DFT results

Calculations on Rh6 Si4 U1 (No. 187) with r2SCAN meta-GGA yield an interband ε<sub>2</sub> averaged over 800–2500 nm of 31.
Calculations on Hf6P2S (C2/m) with r2SCAN meta-GGA yield an interband ε<sub>2</sub> averaged over 800–2500 nm of 34.
Calculations on Y<sub>3</sub>MgSc<sub>3</sub>Se<sub>8</sub> (R-3m) with r2SCAN meta-GGA yield an interband ε<sub>2</sub> averaged over 800–2500 nm of 3.4.
With r2SCAN meta-GGA, we obtain for Ca3GaSi3 (Imm2) an interband ε<sub>2</sub> averaged over 800–2500 nm of 16.
Calculations on Mn₂Co₂NiIrAl₂ (P4̄m2) with r2SCAN meta-GGA yield an interband ε<sub>2</sub> averaged over 800–2500 nm of 22.
With r2SCAN meta-GGA, we obtain for La<sub>3</sub>Ru<sub>2</sub>Al<sub>3</sub> (C2/m) an interband ε<sub>2</sub> averaged over 800–2500 nm of 38.
Calculations on Y<sub>6</sub>PtP<sub>2</sub>Se<sub>3</sub> (C2/m) with r2SCAN meta-GGA yield an interband ε<sub>2</sub> averaged over 800–2500 nm of 19.
Calculations on CaAg<sub>2</sub>Ge (Cm) with r2SCAN meta-GGA yield an interband ε<sub>2</sub> averaged over 800–2500 nm of 34.
With r2SCAN meta-GGA, we obtain for Hf<sub>2</sub>Al<sub>4</sub>C<sub>5</sub> (R-3m) an interband ε<sub>2</sub> averaged over 800–2500 nm of 5.8.
Calculations on Sc<sub>2</sub>Co<sub>3</sub>Al<sub>9</sub> (Cmcm) with r2SCAN meta-GGA yield an interband ε<sub>2</sub> averaged over 800–2500 nm of 21.
Calculations on Y2Ru2In3 (C2/m) with r2SCAN meta-GGA yield an interband ε<sub>2</sub> averaged over 800–2500 nm of 35.
Calculations on PdAu<sub>5</sub>Zn<sub>4</sub> (P4/mmm) with r2SCAN meta-GGA yield an interband ε<sub>2</sub> averaged over 800–2500 nm of 30.
Calculations on Pt8ZnAl2 (C2/m) with r2SCAN meta-GGA yield an interband ε<sub>2</sub> averaged over 800–2500 nm of 49.
Calculations on Mg<sub>5</sub>MoRh<sub>6</sub> (Immm) with r2SCAN meta-GGA yield an interband ε<sub>2</sub> averaged over 800–2500 nm of 37.
Calculations on LaPt2SbAs (P4/nmm) with r2SCAN meta-GGA yield an interband ε<sub>2</sub> averaged over 800–2500 nm of 30.
With r2SCAN meta-GGA, we obtain for Y<sub>3</sub>Cu<sub>2</sub>B<sub>2</sub>N<sub>3</sub> (I4/mmm) an interband ε<sub>2</sub> averaged over 800–2500 nm of 6.6.
With r2SCAN meta-GGA, we obtain for Hf4CuSi3 (Pmm2) an interband ε<sub>2</sub> averaged over 800–2500 nm of 26.
With r2SCAN meta-GGA, we obtain for Mg10In6Ga (P-31m) an interband ε<sub>2</sub> averaged over 800–2500 nm of 65.
Calculations on Zr<sub>5</sub>Bi<sub>2</sub> (C2/c) with r2SCAN meta-GGA yield an interband ε<sub>2</sub> averaged over 800–2500 nm of 39.
With r²SCAN+rVV10, we obtain for Au1 Ir3 La8 Te4 (No. 166) an interband ε<sub>2</sub> averaged over 800–2500 nm of 12.
Calculations on CoPt<sub>4</sub> (I4/mmm) with r2SCAN meta-GGA yield an interband ε<sub>2</sub> averaged over 800–2500 nm of 55.
With r2SCAN meta-GGA, we obtain for Ir<sub>12</sub>In<sub>2</sub>Si<sub>7</sub> (P-6) an interband ε<sub>2</sub> averaged over 800–2500 nm of 41.
Calculations on Zn<sub>2</sub>GaSn (I-42d) with r2SCAN meta-GGA yield an interband ε<sub>2</sub> averaged over 800–2500 nm of 32.
Calculations on TaNiZn (Pmma) with r2SCAN meta-GGA yield an interband ε<sub>2</sub> averaged over 800–2500 nm of 37.